Simulation summary

* wurtzite HgS in P63mc: r²SCAN density 7.375 g/cm³, nearest-neighbor distance averaged over all atoms 2.569 angstrom, unit cell dimension a 4.201 angstrom, cell parameter along the c axis 6.854 angstrom, smallest separation between any mercury atom and another atom 2.569 angstrom [lab value: HgS (phase not stated): density = 7.73 g/cm³]
* ScZr3Cu4 in I4/mmm, I4/mmm ordering, 42% unlike pairs: r²SCAN density 6.917 g/cm³, nearest-neighbor distance averaged over all atoms 2.807 angstrom, unit cell dimension a 4.618 angstrom, cell parameter along the c axis 25.79 angstrom
* Ge2Zn2S3Te in Cm: GGA-PBEsol density 5.049 g/cm³, nearest-neighbor distance averaged over all atoms 2.419 angstrom, unit cell dimension a 13.50 angstrom, b lattice parameter 3.820 angstrom, cell parameter along the c axis 6.530 angstrom, cell angle beta (conventional cell) 102.6 degrees
* ZrTi2SnS8 in P3m1: r2SCAN+rVV10 density 3.628 g/cm³, nearest-neighbor distance averaged over all atoms 2.497 angstrom, unit cell dimension a 3.551 angstrom, cell parameter along the c axis 23.57 angstrom, mean bond length between the Zr site and its 6 nearest neighbours 2.539 angstrom
* ordered Tl2S2.5Te0.5 in I4/m: r²SCAN density 7.189 g/cm³, nearest-neighbor distance averaged over all atoms 2.775 angstrom, unit cell dimension a 9.482 angstrom, cell parameter along the c axis 5.680 angstrom, S-site bond distance averaged over the first neighbor shell 2.747 angstrom
* HfH2Te2 in C2/m: r2SCAN+D3(BJ) density 5.793 g/cm³, nearest-neighbor distance averaged over all atoms 2.026 angstrom, unit cell dimension a 6.876 angstrom, b lattice parameter 3.972 angstrom, cell angle beta (conventional cell) 90.53 degrees, mean bond length between the Te site and its 3 nearest neighbours 2.880 angstrom
* Cd3MnTe4 in R3m, magnetic moments reversed on every other (10-10) plane: r²SCAN density 5.449 g/cm³, nearest-neighbor distance averaged over all atoms 2.799 angstrom
* PoCl2 in Fm-3m: r²SCAN density 5.356 g/cm³, nearest-neighbor distance averaged over all atoms 3.043 angstrom, unit cell dimension a 7.028 angstrom, smallest separation between any polonium atom and another atom 3.043 angstrom [lab value: PoCl2 (orthorhombic, Pmmm): density = 6.5 g/cm³ (calculated from X-ray cell)]
* CaHf2Pt3 in P4/mmm: r²SCAN density 13.86 g/cm³, nearest-neighbor distance averaged over all atoms 2.843 angstrom, unit cell dimension a 3.365 angstrom, cell parameter along the c axis 10.39 angstrom, mean bond length between the Hf site and its 8 nearest neighbours 2.816 angstrom
* NbMnNi2 in I4/mmm: r²SCAN density 8.642 g/cm³, nearest-neighbor distance averaged over all atoms 2.604 angstrom, unit cell dimension a 3.683 angstrom, cell parameter along the c axis 7.514 angstrom, mean bond length between the Nb site and its 12 nearest neighbours 2.622 angstrom
* TaSi3C4 in R3m: r²SCAN density 5.746 g/cm³, nearest-neighbor distance averaged over all atoms 1.920 angstrom, unit cell dimension a 3.143 angstrom, cell parameter along the c axis 31.73 angstrom, mean bond length between the Ta site and its 4 nearest neighbours 2.069 angstrom
* Hf5MoNi4 in P4/mmm: r²SCAN density 12.46 g/cm³, nearest-neighbor distance averaged over all atoms 2.755 angstrom, unit cell dimension a 3.215 angstrom, cell parameter along the c axis 15.76 angstrom, mean bond length between the Ni site and its 8 nearest neighbours 2.759 angstrom
* Au4In3Sb in Pmmm: r²SCAN density 11.35 g/cm³, nearest-neighbor distance averaged over all atoms 2.836 angstrom
* LiHfPd2 in Fm-3m: r²SCAN density 10.35 g/cm³, nearest-neighbor distance averaged over all atoms 2.748 angstrom, unit cell dimension a 6.346 angstrom, mean bond length between the Li site and its 8 nearest neighbours 2.748 angstrom
* H4Pb2CuO4I2 in P4mm: r²SCAN density 5.806 g/cm³, nearest-neighbor distance averaged over all atoms 1.572 angstrom, unit cell dimension a 6.054 angstrom, cell parameter along the c axis 6.241 angstrom, I-site bond distance averaged over the first neighbor shell 2.790 angstrom
* LiNbS2 in P-6m2: HSE density 4.255 g/cm³, nearest-neighbor distance averaged over all atoms 2.513 angstrom, unit cell dimension a 3.331 angstrom, cell parameter along the c axis 6.657 angstrom, mean bond length between the Li site and its 14 nearest neighbours 3.021 angstrom
* Rb2PtC6N6 in P-31m: GGA-PBEsol density 2.493 g/cm³, nearest-neighbor distance averaged over all atoms 1.466 angstrom, unit cell dimension a 7.728 angstrom, cell parameter along the c axis 6.726 angstrom, mean bond length between the Rb site and its 6 nearest neighbours 2.989 angstrom
* MgZr2Pt4Zn in R-3m, R-3m ordering, 50% unlike pairs: r²SCAN density 12.72 g/cm³, nearest-neighbor distance averaged over all atoms 2.685 angstrom, unit cell dimension a 4.632 angstrom, cell parameter along the c axis 44.36 angstrom
* AgLuS2 in R-3m: r²SCAN density 6.962 g/cm³, nearest-neighbor distance averaged over all atoms 2.718 angstrom, unit cell dimension a 3.909 angstrom, cell parameter along the c axis 18.76 angstrom, mean bond length between the Lu site and its 6 nearest neighbours 2.690 angstrom
* ErCr2Ga2 in I4/mmm: GGA-PBEsol density 8.227 g/cm³, nearest-neighbor distance averaged over all atoms 2.608 angstrom, unit cell dimension a 3.737 angstrom, cell parameter along the c axis 11.87 angstrom, mean bond length between the Er site and its 8 nearest neighbours 2.929 angstrom
* Ca2TaZrO6 in R3: GGA-PBEsol density 5.862 g/cm³, nearest-neighbor distance averaged over all atoms 2.085 angstrom, unit cell dimension a 5.606 angstrom, cell parameter along the c axis 14.00 angstrom, mean bond length between the Zr site and its 6 nearest neighbours 2.102 angstrom
* HfTiCoSi2 in I-4m2: GGA-PBEsol density 7.315 g/cm³, nearest-neighbor distance averaged over all atoms 2.473 angstrom, unit cell dimension a 3.700 angstrom, cell parameter along the c axis 11.32 angstrom, mean bond length between the Ti site and its 8 nearest neighbours 2.846 angstrom
* GaBr2I in P6_3/mmc: HSE density 3.399 g/cm³, nearest-neighbor distance averaged over all atoms 2.823 angstrom, unit cell dimension a 4.903 angstrom, cell parameter along the c axis 16.73 angstrom, mean bond length between the Ga site and its 6 nearest neighbours 3.196 angstrom
* Fe2MnB2 in P4/mbm: GGA-PBEsol density 7.442 g/cm³, nearest-neighbor distance averaged over all atoms 2.042 angstrom, unit cell dimension a 5.520 angstrom, cell parameter along the c axis 2.756 angstrom, mean bond length between the Mn site and its 4 nearest neighbours 2.200 angstrom